Simulation summary

unsupported 5-cation-layer (111) slab cleaved from ferroelectric o-HfO₂ (Pca21), polar axis: c, cell area: 45 Å², positive face: N replaces O, negative face: H⁺ added, 1 of each per cell by r2SCAN+rVV10 (remark: not checked against measurements) -> average cation Bader charge in cation layer 1 (counted from the positive polar surface) 2.62 e, average cation Bader charge in cation layer 2 (counted from the positive polar surface) 2.64 e, average cation Bader charge in cation layer 3 (counted from the positive polar surface) 2.66 e, average cation Bader charge in cation layer 4 (counted from the positive polar surface) 2.67 e, average cation Bader charge in cation layer 5 (counted from the positive polar surface) 2.64 e
unsupported 8-cation-layer (011) slab cleaved from ferroelectric o-ZrO₂ (Pca21), polarization along c, per 38 Å² cell: 1 H₂O on each side, 1 H⁺ removed from the positive side and added to the negative side by r2SCAN+rVV10 (remark: not checked against measurements) -> average cation Bader charge in cation layer 1 (counted from the positive polar surface) 2.63 e, average cation Bader charge in cation layer 2 (counted from the positive polar surface) 2.66 e, average cation Bader charge in cation layer 3 (counted from the positive polar surface) 2.67 e, average cation Bader charge in cation layer 4 (counted from the positive polar surface) 2.67 e, average cation Bader charge in cation layer 5 (counted from the positive polar surface) 2.68 e, average cation Bader charge in cation layer 6 (counted from the positive polar surface) 2.68 e
unsupported 8-cation-layer (101) slab cleaved from ferroelectric o-Hf₀.₅Zr₀.₅O₂ (Pca21), polar c axis, layer-by-layer Hf/Zr ordering, NH₂⁻ and H⁺ adsorbed on the positive and negative faces respectively, each at 1 per 37 Å² by r2SCAN+rVV10 (remark: not checked against measurements) -> average cation Bader charge in cation layer 1 (counted from the positive polar surface) 2.60 e, average cation Bader charge in cation layer 2 (counted from the positive polar surface) 2.64 e, average cation Bader charge in cation layer 3 (counted from the positive polar surface) 2.67 e, average cation Bader charge in cation layer 4 (counted from the positive polar surface) 2.67 e, average cation Bader charge in cation layer 5 (counted from the positive polar surface) 2.67 e, average cation Bader charge in cation layer 6 (counted from the positive polar surface) 2.67 e